Formula, System, Method, Remark, Result
unsupported (111) nanosheet of 8 cation layers taken from the cubic P-43m polymorph of HfO2, "bare, held to its symmetry", PBEsol on r2SCAN+rVV10 geometries, not checked against measurements; keeps its phase only while its symmetry is held, specific surface energy (mean of both faces) 1.17 J/m^2; energy difference E − E_m (m: bulk monoclinic P21/c phase) 359.2 meV per cation; magnitude of the vacuum-level step across the film 0.04 eV
a free-standing (100) film of 6 cation layers cut from antipolar orthorhombic (Pbca) ZrO2, "indexed on a 10.1 × 5.3 × 5.1 Å cell, with 1 × (O added as a peroxide) on each face per 27 Å² cell", one-shot HSE06 on r2SCAN+rVV10 orbitals and geometries, not checked against measurements, "specific surface energy (mean of both faces, relative to the crystal and free O2 at 0 K) 1.92 J/m^2; formation energy relative to monoclinic P21/c bulk and gas-phase O2 at 0 K 589.2 meV per cation; energy of the uncleaved crystal above the bulk monoclinic phase (space group P21/c) 54.5 meV per cation; oxygen adsorption energy E_ads per adatom in the peroxo configuration, with respect to the clean film and O2 (exothermic if negative) 0.277 eV; Δ(E_vac − E_VBM) relative to the bare film (bulk VBM, mean of the two faces) 0.05 eV"